First-principles data

Calculations on AgIn₃ [Pmmn] with r²SCAN yield a N(E) within ~0.2 eV of EF of 0.374 states/eV per atom. With LDA, we obtain for AuCu5Sn2 [Pmm2] a N(E) within ~0.2 eV of EF of 0.263 states/eV per atom. Calculations on Y₆PdIn₂ [P-62m] (+2.4% shear strain between [1-100] and [11-20]) with TASK yield a N(E) within ~0.2 eV of EF of 1.093 states/eV per atom. With GGA-PBEsol, we obtain for Ni₂In [P-3m1] a N(E) within ~0.2 eV of EF of 0.660 states/eV per atom and a relative energy vs. the P63/mmc polymorph of -27.16 meV/atom. Calculations on Ru₇Al₃ [C2/m] (on the lattice of Ru7Ga3) with HSE12s yield a N(E) within ~0.2 eV of EF of 0.384 states/eV per atom. Calculations on TiNi₂Pt [P4/mmm] (-3% biaxial strain in the (001) plane) with rSCAN (remark: doubtful: the average over energy may be far from the value at the Fermi level itself, and can even change the other way) yield a N(E) within ~0.2 eV of EF of 0.224 states/eV per atom. Calculations on W₄Ni [I4/m] with optB88-vdW yield a N(E) within ~0.2 eV of EF of 0.978 states/eV per atom. With HSE, we obtain for CuZn₅Ga₄ [R-3m] (remark: doubtful: the k-mesh, or the interpolation on it, may be too coarse) a N(E) within ~0.2 eV of EF of 0.340 states/eV per atom. With LDA, we obtain for GeRhF₆ [R-3] a N(E) within ~0.2 eV of EF of 0.436 states/eV per atom, a spin polarisation in the vicinity of the Fermi level of 76.38 % and a largest on-site spin moment of 0.781 Bohr magnetons. Calculations on Zr6C [P-31m] with MS2 yield a N(E) within ~0.2 eV of EF of 0.834 states/eV per atom. With rev-vdW-DF2, we obtain for MoPb₂S₄Se₂ [P-3m1] (remark: doubtful: it relaxed to a cell whose proportions differ from the given one's by over 8%) a N(E) within ~0.2 eV of EF of 0.597 states/eV per atom. With HSE, we obtain for TiWCSi [R3m] (+1.2% biaxial strain in the (0001) plane) a N(E) within ~0.2 eV of EF of 0.510 states/eV per atom and a ⟨vF⟩ of 4.525 10⁵ m/s. With BEEF-vdW, we obtain for Mg3Y3PtCuAl [P-6] (remark: doubtful) a N(E) within ~0.2 eV of EF of 0.805 states/eV per atom. With LDA+U, we obtain for TbPdAl₅ [P4/mmm] a N(E) within ~0.2 eV of EF of 0.304 states/eV per atom, a spin polarisation in the vicinity of the Fermi level of -0.22 % and a largest on-site spin moment of 5.962 Bohr magnetons. With LDA, we obtain for HfTiS2Se2 [P-3m1] a N(E) within ~0.2 eV of EF of 0.243 states/eV per atom. Calculations on Mg₂Ag₃Cd₃ [P-6m2] with LDA yield a N(E) within ~0.2 eV of EF of 0.306 states/eV per atom. Calculations on Zr4RuAlC2 [P-6m2] (at 8 GPa) with LDA yield a N(E) within ~0.2 eV of EF of 0.606 states/eV per atom. Calculations on ordered PbGe₀.₄Sn₀.₆ [Imm2] (-1% biaxial strain in the (010) plane) with MS1 yield a N(E) within ~0.2 eV of EF of 0.198 states/eV per atom. With MVS, we obtain for Hg₃Sn₂S₂Te₃ [R3m] a N(E) within ~0.2 eV of EF of 0.272 states/eV per atom. With TM, we obtain for V₄TaIr₅ [P4/mmm] (on the lattice of V4CrIr5) a N(E) within ~0.2 eV of EF of 0.984 states/eV per atom. With PBEsol+SOC, we obtain for Ru₂Al₃ [I4/mmm] a N(E) within ~0.2 eV of EF of 0.271 states/eV per atom. With LDA, we obtain for Li₄Zn₃ [I4/mmm] a N(E) within ~0.2 eV of EF of 0.340 states/eV per atom. Calculations on La₄SbP₂S [P2/m] with MS0 yield a N(E) within ~0.2 eV of EF of 0.289 states/eV per atom. With OFR2, we obtain for Y₂CoMnCSi₂ [Cm] (-3% uniaxial strain along [001]) a N(E) within ~0.2 eV of EF of 0.401 states/eV per atom.